{"formula": "AlCu₆Ti", "sg": "#25", "xc": "EAM (force field)", "remark": "doubtful: it relaxed to a cell whose proportions differ from the given one's by over 8%", "lowest optical-branch frequency at the BZ center (negative for an imaginary mode) [cm-1]": 67.03}
{"formula": "NpIr2Si2", "sg": "P4/nmm", "case": "+2.25% uniaxial strain along [001], other dimensions held", "xc": "PET-OMat-S (machine-learned potential)", "remark": "not the ground state", "lowest optical-branch frequency at the BZ center (negative for an imaginary mode) [cm-1]": 60.37}
{"formula": "CoCu₂Ti₂", "sg": "#164", "xc": "MACE-MPA-0 (machine-learned potential)", "lowest optical-branch frequency at the BZ center (negative for an imaginary mode) [cm-1]": 28.44}
{"formula": "GaMnSc", "sg": "#129", "xc": "LDA", "lowest optical-branch frequency at the BZ center (negative for an imaginary mode) [cm-1]": 93.05}
{"formula": "In3GaP2Bi2", "sg": "Amm2", "xc": "MACE-MPA-0 (machine-learned potential)", "lowest optical-branch frequency at the BZ center (negative for an imaginary mode) [cm-1]": 32.41}
{"formula": "MnZnZr₂", "sg": "#123", "xc": "HSE06", "lowest optical-branch frequency at the BZ center (negative for an imaginary mode) [cm-1]": 115.2}
{"formula": "CuGeNS", "sg": "#160", "xc": "PET-MAD-S 1.6 (machine-learned potential)", "lowest optical-branch frequency at the BZ center (negative for an imaginary mode) [cm-1]": -101.0}
{"formula": "Ag₃Ni₂", "sg": "#139", "xc": "EAM (force field)", "lowest optical-branch frequency at the BZ center (negative for an imaginary mode) [cm-1]": 76.96}
{"formula": "KCuH3", "sg": "I4/mmm", "xc": "PET-OMat-S (machine-learned potential)", "lowest optical-branch frequency at the BZ center (negative for an imaginary mode) [cm-1]": 52.41}
{"formula": "Hf₄IrZn₃", "sg": "#47", "xc": "PBEsol", "lowest optical-branch frequency at the BZ center (negative for an imaginary mode) [cm-1]": 44.60}
{"formula": "O₂Pu₂S", "sg": "#164", "case": "+0.8% uniaxial strain along [0001]", "xc": "PBEsol", "lowest optical-branch frequency at the BZ center (negative for an imaginary mode) [cm-1]": 79.74}
{"formula": "Ag₃Cu", "sg": "#221", "xc": "PET-OMat-S (machine-learned potential)", "lowest optical-branch frequency at the BZ center (negative for an imaginary mode) [cm-1]": 99.38}
{"formula": "Li₂Rb₂Te₄Zr", "sg": "#21", "xc": "PET-MAD-S 1.6+D3(BJ) (machine-learned potential)", "lowest optical-branch frequency at the BZ center (negative for an imaginary mode) [cm-1]": 38.94}
{"formula": "AgInSe₂", "sg": "#84", "xc": "SevenNet-0 (machine-learned potential)", "lowest optical-branch frequency at the BZ center (negative for an imaginary mode) [cm-1]": 34.55}
{"formula": "C₁₂H₈AgN₅O₃", "sg": "#5", "case": "at 4 GPa", "xc": "rVV10", "lowest optical-branch frequency at the BZ center (negative for an imaginary mode) [cm-1]": 20.40}
{"formula": "HfRuGe", "sg": "P-6m2", "xc": "PET-OMAD-S (machine-learned potential)", "lowest optical-branch frequency at the BZ center (negative for an imaginary mode) [cm-1]": 90.79}